Simulation summary

According to MS0, CdAg6Al (space group P-6m2) (remark: doubtful: it includes the strain energy of another functional's geometry) has a formation energy of -0.09 eV per atom.

According to rVV10, SnPbCdO₂Cl₂ (space group Cm, no. 8) has a formation energy of -1.38 eV per atom.

At the r²SCAN level, W₃Ta₂C₅ (space group P6̄m2, no. 187) shows a formation energy of -0.26 eV per atom.

According to r²SCAN+SOC, V₃Pd₂ (space group I4/mmm, no. 139) has a formation energy of -0.23 eV per atom.